Zn replacing Si near the interface of an amorphous SiO2 layer on amorphous InGaZnO4, 2.1 Å from interface 2 in a-SiO2, coordinated by 4 O by TASK (remark: one site in one model; shallow levels aren't counted; includes a wider rearrangement of the stack) => energetically favored charge state with the Fermi level at the top of the valence band of amorphous InGaZnO4 0.00 e, thermodynamically stable charge state for E_F at the a-InGaZnO4 CBM -2 e
In replacing Hf near the interface of an amorphous HfO2 layer on amorphous InGaZnO4, 0.4 Å from interface 1 in a-HfO2, coordinated by 6 O by TASK (remark: one site in one model; shallow levels aren't counted; includes a wider rearrangement of the stack) => energetically favored charge state with the Fermi level at the top of the valence band of amorphous InGaZnO4 1 e, thermodynamically stable charge state for E_F at the a-InGaZnO4 CBM -1 e